Calculated properties

At the r2SCAN ΔSCF on r2SCAN+rVV10 geometries level, a surface Mg atom (bonded to 5 O; 2.2 Å below the adsorbate-free surface's top heavy atom) beside intact adsorbed SiH2Cl2 on pristine MgO(100) (0.71 nm⁻² coverage) (remark: its lab check passed, but had no case like this; its calibration, in a metal, may not carry over; a bond of the surface opens) shows a Mg 2p3/2 binding energy (referenced to the vacuum level of the adsorbate-free surface, calibrated to one measured line) of 53.63 eV.